- gas-phase reaction AlH2Cl → AlHCl + H: PBE0-D3(BJ) Al-H distance to the leaving ligand in the reactant 1.574 Å, total Wiberg-Mayer bond order to the leaving ligand 0.90, relaxed force constant of the bond that breaks 221 N/m, Bader charge on the leaving ligand in the reactant -0.72 e, electronic dissociation energy to unrelaxed fragments 345 kJ/mol